First-principles data

Task: estimate the HISS result for a (101)-oriented surface of AlFe2B2 [No. 127] (8.8 Å thin film).
Answer: density of electronic states g(E) within roughly 0.2 eV on either side of the Fermi level 0.131 states/eV per atom, DOS spin polarization near EF 38.91 % and maximum atom-resolved spin moment 2.481 μ_B

Q: What does r2SCAN give for a (100)-oriented surface of VZn2AcN4 [No. 121] (13.4 Å thin film)?
A: The CBM depth below vacuum is 4.20 eV.